Computed values

compound & space group & system & method & remark & isotropic ¹³C hyperfine coupling constant [MHz] & dipolar ¹³C hyperfine coupling constant T (A∥ = a_iso + 2T) [MHz] & Voronoi spin population of the atom [electrons] \\
\hline
cubic diamond (carbon) & - & defect pair of a substitutional S impurity and a substitutional S impurity, charge +1, spin 1/2, about C2h symmetry, nucleus: C with 4 C at 1.51 to 1.56 Å, 2.56 Å from the atom with the most spin, mean of 4 alike & PBEsol on HSE06 geometries & - & 8.96 & 1.58 & 0.013 \\
4H-SiC & P63mc & B on Si's site next to Be on Si's site, 4H polytype, charge 0, spin 1/2, on the hexagonal site of Si and the hexagonal site of Si, about C1 symmetry, nucleus: C with 1 Be at 1.82 Å and 3 Si at 1.86 to 1.87 Å, with the most spin & PBEsol on HSE06 geometries & the cell is far too small for this state & 4.71 & 6.20 & 0.060 \\